First-principles data

When MoVC2 (space group #164) is calculated with r²SCAN, the mean atomic volume is 9.9 Å3/atom. When BaMg2Si2 (space group #139) is calculated with PET-OMAD-S (machine-learned potential), the elastic stiffness coefficient c44 is 46.73 GPa, the isotropic Poisson ratio (VRH) is 0.169, the v_L (polycrystal) is 5.441 km/s, the shear sound speed (polycrystalline) is 3.434 km/s and the Debye temperature from elastic constants is 394.2 K. When AgAl3 (space group Cmmm) is calculated with GGA-PBEsol, the Debye temperature from elastic constants is 339.5 K. When RbCaSb (space group P4/nmm) is calculated with PET-MAD-S 1.6 (machine-learned potential), the direction-averaged lattice contribution to the thermal conductivity at room temperature is 1.863 W/m·K, the κ_ph(300 K) perpendicular to the c axis is 2.157 W/m·K, the phonon thermal conductivity along the c-axis at room temperature is 1.275 W/m·K and the κ_l,avg (300 K, no isotope scattering) is 1.888 W/m·K.